At the OFR2 level, Pb₂MgSeTe₂ (space group I4/mmm) shows a hole mass (harmonic mean over directions) of 0.162 m_e.
At the r²SCAN+rVV10 level, TeOBr₄ (space group I4/m) shows a hole mass (harmonic mean over directions) of 1.970 m_e.
At the TASK level, InS (space group P6₃/mmc) (at 8 GPa) shows a hole mass (harmonic mean over directions) of 0.387 m_e.
According to HLE17, CaBi₂O₆ (space group P-31m) (remark: doubtful) has a hole mass (harmonic mean over directions) of 4.370 m_e.
At the AK13 level, chalcopyrite MgGeAs₂ (at 2 GPa) shows a hole mass (harmonic mean over directions) of 0.316 m_e.
At the PBEsol level, AgCdAsS₄ (space group I-4) shows a hole mass (harmonic mean over directions) of 0.841 m_e, a shear modulus (Hill average) of 11.76 GPa, a Young's modulus (Hill average) of 31.16 GPa, an elastic constant C11 of 40.12 GPa and an elastic constant C12 of 17.99 GPa.
According to PBEsol, Sb₂O₃ (space group P-42₁c) (remark: doubtful) has a hole mass (harmonic mean over directions) of 1.644 m_e.
According to r²SCAN+D4, C10H6I2N2O4 (space group P-1) has a hole mass (harmonic mean over directions) of 3.628 m_e.
According to r2SCAN, Al₄As₃Sb (space group I2₁2₁2₁) has a hole mass (harmonic mean over directions) of 0.253 m_e, a median energy of the optical transitions of 4.569 eV and an energy relative to the P-4m2 order of -3.394 meV/atom.
According to r2SCAN, InGaSSe (space group Pmn2₁) (+2% biaxial strain in the (001) plane, other dimensions held) (remark: doubtful) has a hole mass (harmonic mean over directions) of 0.735 m_e.
According to PBEsol+D3, H₈NC₃Cl (space group P2₁/c) (+2.4% uniaxial strain along [010], other dimensions held) has a hole mass (harmonic mean over directions) of 3.913 m_e.
At the TASK level, BeMg₂Te₃ (space group Cmc2₁) shows a hole mass (harmonic mean over directions) of 0.491 m_e and a median energy of the optical transitions of 6.859 eV.
At the LDA level, Ge₃Cl₂Br₄ (space group P-3m1) (+3.6% biaxial strain in the (0001) plane, other dimensions held) shows a hole mass (harmonic mean over directions) of 1.413 m_e.
According to GLLB-SC, hexagonal LiO (remark: doubtful) has a hole mass (harmonic mean over directions) of 3.446 m_e.
According to r²SCAN+rVV10, ZrSnPt₂Se₈ (space group P1) has a hole mass (harmonic mean over directions) of 0.819 m_e and an energy relative to the P2/m order of -16.93 meV/atom.
According to LDA, C₆H₈As₂ (space group P2₁/c) has a hole mass (harmonic mean over directions) of 0.463 m_e.
According to vdW-DF2, CoAsO₄ (space group C2/m) (remark: doubtful) has a hole mass (harmonic mean over directions) of 3.237 m_e.
At the PBEsol+D3(BJ) level, A-La₂O₃ (remark: doubtful) shows a hole mass (harmonic mean over directions) of 1.471 m_e.
According to rVV10, C8O4Te2 (space group Pnnm) has a hole mass (harmonic mean over directions) of 0.595 m_e, a shear modulus (Hill average) of 9.00 GPa, a Young's modulus (Hill average) of 22.62 GPa and a Poisson's ratio (Hill average) of 0.257.
At the r2SCAN level, Mg2Pb3Se3S2 (space group Imm2) (+1.5% uniaxial strain along [100]) shows a hole mass (harmonic mean over directions) of 0.300 m_e, an energy relative to the unstrained cell of 1.335 meV/atom and a uniaxial stress, positive in tension of 1.161 GPa.
According to r2SCAN, B₅PAs₃Sb (space group R3m) has a hole mass (harmonic mean over directions) of 0.278 m_e.
According to r²SCAN+rVV10, InAl₃STe₅ (space group Cm) has a hole mass (harmonic mean over directions) of 0.497 m_e, a shear modulus (Hill average) of 14.82 GPa, a Young's modulus (Hill average) of 36.71 GPa, a Poisson's ratio (Hill average) of 0.238 and a longitudinal speed of sound in a polycrystal of 3.004 km/s.
At the LDA level, Ga₂TeSe (space group P-3m1) shows a hole mass (harmonic mean over directions) of 0.116 m_e.
According to HSE06, Mg₂SeS (space group P-4m2) (-2% uniaxial strain along [100]) (remark: doubtful) has a hole mass (harmonic mean over directions) of 0.617 m_e.